First-principles data

r2SCAN gives a freestanding sheet of WTe2 (bilayer, 180° twist, Te on top of W) an ionization potential (IP) of 4.77 eV.